Task: estimate the AM05 result for a neutral Ni vacancy (site 3 of 3) in PtNi5Al6 (P4/mmm) (48-atom cell).
Answer: density of states within about 0.4 eV of the Fermi level 0.412 states/eV per atom

Q: What does PBEsol give for a B_Al center (site 1 of 4) in Al7PSb6 (No. 119) (1 in 14)?
A: The calculated widest gap near the Fermi level is 0.720 eV and the calculated gap between filled and empty levels is 0.720 eV.

Q: What does HSE06 give for a (110)-oriented NiPt2CoFe4 surface (No. 99) (3.8 Å film) (remark: doubtful: it includes the strain energy of another functional's geometry)?
A: The surface energy is 2.10 J/m².

Task: estimate the r²SCAN+D3(BJ) result for a Si_Te center in skippenite (Bi2Se2Te) (No. 166) (1 in 7).
Answer: lattice constant a 4.217 Å, lattice constant c 29.43 Å, mean distance from the doped site to its 6 nearest neighbours 3.018 Å and change in volume per atom -2.622 %

Q: What does HSE06 give for a (11-20)-oriented PdRh surface (No. 156) (9.5 Å film)?
A: The work function is 4.78 eV.

Task: estimate the PBEsol result for an isolated sheet of PbB2O3F2 (No. 157) (1 layer) (remark: doubtful).
Answer: electron affinity 6.76 eV

Task: estimate the r2SCAN result for the (11-20) surface of LuTlPo2 (R-3m) (4.4 Å film).
Answer: electron affinity 3.35 eV

Q: What does r²SCAN+D4 give for Ga substituting for Hg (site 3 of 3) in Cd2Hg3Zn2Te7 (P1) (1 in 6) (remark: doubtful: it includes the strain energy of another functional's geometry)?
A: The substitution energy is 0.34 eV.

Task: estimate the r2SCAN result for a neutral V_As center in ordered GaAs0.25Sb0.75 (No. 115) (32-atom cell).
Answer: mean outward shift of the defect site's first shell of neighbours -0.341 Å and largest shift of a host atom 0.551 Å

Q: What does HISS give for Hf2TaS4TeSe (No. 8) (remark: doubtful: it includes the strain energy of another functional's geometry)?
A: The energy of mixing from TaHf2S4Se2 and TaHf2S4Te2 in the Cm structure is -5.685 meV/atom.

Q: What does r2SCAN give for a neutral Li_i center in Ga3AsSb2 (No. 25) (24-atom cell)?
A: The largest shift of a host atom is 0.096 Å.

Task: estimate the r2SCAN result for Ga3Y5Ge (No. 8).
Answer: mean distance from Ga to its nearest neighbour 2.592 Å and mean distance from Ge to its nearest neighbour 2.596 Å

Q: What does HSE06 give for a (010)-oriented Zr8CN2 surface (No. 12) (11.5 Å film)?
A: The density of states within about 0.2 eV of the Fermi level is 0.543 states/eV per atom.

Task: estimate the HSE06 result for the (11-20) surface of LaLuO3 (P63/mmc) (7.6 Å film).
Answer: surface energy 1.08 J/m²

Task: estimate the PBEsol result for a (010)-oriented TiY5N6 surface (No. 12) (5.0 Å film).
Answer: surface energy 2.39 J/m²

Task: estimate the PET-OMat-S (machine-learned potential) result for a (11-20)-oriented ZrHf2N2 surface (No. 160) (6.4 Å film).
Answer: surface energy 1.91 J/m²

Q: What does HISS give for C substituting for B (3-fold site) in TaMn2B4 (Immm) (1 in 20)?
A: The density of states within about 0.4 eV of the Fermi level is 0.193 states/eV per atom, the spin polarisation near the Fermi level is 4.32 %, the net spin moment of the cell is 29.07 μB and the largest spin moment on one atom is 3.203 μB.

Task: estimate the PET-OMat-S (machine-learned potential) result for ZnPdAgCa2 (No. 15).
Answer: shear modulus (Hill average) 20.40 GPa, Young's modulus (Hill average) 53.90 GPa, highest zone-centre vibration of the computed cell 188.8 cm⁻¹, energy of mixing from Ca2Pd2Zn and Ca2Ag2Zn in the Immm structure 4.097 meV/atom, Poisson's ratio (Hill average) 0.321 and longitudinal speed of sound in a polycrystal 3.860 km/s

Task: estimate the SCAN+rVV10 result for the (10-11) surface of AlB2 (P6/mmm) (10.2 Å film).
Answer: density of states within about 0.2 eV of the Fermi level 0.087 states/eV per atom

Q: What does LDA give for a (010)-oriented AgSrBa2 surface (No. 62) (11.1 Å film)?
A: The work function is 2.48 eV.

Q: What does HSE06 give for a Na_K center in InKH (No. 166) (1 in 8)?
A: The calculated gap between filled and empty levels is 0.000 eV.

Q: What does PET-MAD-S 1.6 (machine-learned potential) give for In7Au2Sr3 (No. 12)?
A: The volume is 26.7 Å³ per atom.

Task: estimate the r2SCAN result for a neutral V_Ba center (site 2 of 2) in BaBr2 (No. 157) (27-atom cell, Br-rich).
Answer: defect formation energy 1.44 eV

Q: What does PBEsol give for Rh2SmGe2 (No. 139)?
A: The density of states within about 0.2 eV of the Fermi level is 1.974 states/eV per atom, the spin polarisation near the Fermi level is 81.32 % and the largest spin moment on one atom is 5.585 μB.

Q: What does HSE06 give for a neutral Zr_i center in Zr3MgC2 (No. 194) (36-atom cell, from the pure elements) (remark: doubtful: it includes the strain energy of another functional's geometry)?
A: The defect formation energy is 0.84 eV.

Task: estimate the SevenNet-0 (machine-learned potential) result for ScGeTaO6 (No. 102).
Answer: volume 11.3 Å³ per atom

Task: estimate the PET-MAD-S 1.6 (machine-learned potential) result for an Ag_Na center in Na2K2SeTe (No. 99) (1 in 8).
Answer: substitution energy 1.47 eV

Q: What does MACE-MPA-0 (machine-learned potential) give for a neutral V_C center (site 3 of 5) in Si8C7Ge (No. 25) (32-atom cell, from the pure elements)?
A: The defect formation energy is 1.54 eV.

Q: What does PBEsol give for a (11-20)-oriented GaPd2La surface (No. 166) (4.4 Å film)?
A: The work function is 3.85 eV.

Q: What does vdW-DF-cx give for IrBaO3 (No. 186) (remark: doubtful: it includes the strain energy of another functional's geometry)?
A: The energy of formation is -1.92 eV per atom.

Q: What does PBEsol give for Th3As4 (I-43d)?
A: The onset of strong absorption (10 per μm) is 0.921 eV, the reflectance at 589 nm is 51.05 %, the refractive index at 589 nm is 4.824, the extinction coefficient at 589 nm is 2.346, the refractive index at 193 nm is 1.517 and the extinction coefficient at 193 nm is 2.748.

Task: estimate the r2SCAN result for a Li_Zn center in ZnIr2Hf (No. 225) (1 in 8).
Answer: substitution energy 0.12 eV